First-principles data

| formula | symmetry | system | functional | remark | valence band maximum below the vacuum level [eV] |
|---|---|---|---|---|---|
| TiMo₄S₈Se₂ | - | W(Mo) defect (site 2 of 4) in a sheet, site fraction 1/8 | HSEsol | doubtful | 6.02 |
| KNaPdSe₂(110) slab | No. 36 | 10.7 Å thick layer | GGA-PBEsol | - | 3.74 |
| RhSeI | No. 11 | 2D sheet, number of layers: 1 | SG4 | - | 4.97 |
| InAl₃P₂Sb₂(112̄0) slab | No. 156 | 10.4 Å thick layer | GGA-PBEsol | - | 5.00 |
| Ti₂FePtSb₂(110) slab | No. 122 | 4.3 Å thick layer | r²SCAN+rVV10 | - | 4.31 |
| AgAuCl4 | - | sheet | HSE | - | 7.80 |
| W₂S₃Te | - | 2D sheet | r²SCAN+D3(BJ) | doubtful | 6.00 |
| CaSnTeO₆(112̄0) slab | No. 149 | 10.6 Å thick layer | HISS | - | 8.71 |
| Zr₂Se₃Te | - | 2D sheet | DFT-LDA | - | 5.48 |
| Ag₂SiAs₂(110) slab | No. 122 | 14.4 Å thick layer | vdW-DF3-opt2 | - | 5.08 |
| MgBeZnTe₃(112̄0) slab | No. 156 | 8.5 Å thick layer | r²SCAN | - | 5.71 |
| Al₅P₂As₂Sb(010) slab | No. 8 | 4.0 Å thick layer | r²SCAN | - | 5.88 |
| Ta4SiSe8 | F-43m | (001) surface, 10.3 Å film | HSE | - | 4.78 |
| InGa₃Se₄ | No. 10 | 2D sheet, number of layers: 1 | r²SCAN-L | doubtful | 5.95 |
| Sr2BiI | - | (11-20) film, about 10 Å thick (on the ordered crystal's own axes), with As for the outermost Bi | HSE | - | 3.71 |
| In2W3O12 | Pbcn | (100) surface, 13.5 Å film | SCAN+rVV10 | - | 8.51 |
| K₂NaCrH₆(110) slab | No. 225 | 8.5 Å thick layer | r²SCAN | - | 4.69 |
| Rb₂HfF₆(112̄0) slab | No. 164 | 6.1 Å thick layer | r²SCAN | - | 8.43 |
| GaSiO3 | P-31m | (11-20) surface, 9.4 Å film | TASK | - | 7.70 |
| Hg₃S₂Te(010) slab | No. 9 | 13.0 Å thick layer | GGA-PBEsol | - | 5.22 |
| Ba₂MgBi₂(110) slab | No. 36 | 19.2 Å thick layer | HSEsol | - | 3.08 |
| Pb₃Sn₃S₂Se₄(101̄0) slab | No. 164 | 7.3 Å thick layer | r²SCAN | - | 5.06 |
| NaHgPS₄(100) slab | No. 82 | 15.9 Å thick layer | HISS | doubtful: the cells may differ in a second way, such as a distortion that only some of them made, so their differences needn't come from the stated change | 6.58 |
| RbMoTeO₆(112̄0) slab | No. 149 | 10.7 Å thick layer | DFT-LDA | - | 7.29 |
| In₂STe₂(100) slab | No. 44 | 6.5 Å thick layer | r²SCAN | - | 5.78 |
| GaSBr | No. 31 | 2D sheet, thickness of 2 layers | r²SCAN+D3(BJ) | - | 6.90 |
| Sn₂ZnO₃ | No. 59 | 2D sheet, number of layers: 1 | DFT-LDA | - | 5.60 |
| InSbSe₂(101̄0) slab | No. 166 | 9.6 Å thick layer | GGA-PBEsol | - | 4.34 |
| CsNa₂Bi(110) slab | No. 225 | 11.5 Å thick layer | r²SCAN | - | 2.36 |
| Pb₅SSe₂Te₂(110) slab | No. 107 | 8.8 Å thick layer | GAM | - | 4.46 |
| Tl₂S₂Te(110) slab | No. 36 | 5.9 Å thick layer | HSE | - | 4.87 |
| RuAsSe(110) slab | No. 14 | 8.2 Å thick layer | MVS | - | 5.21 |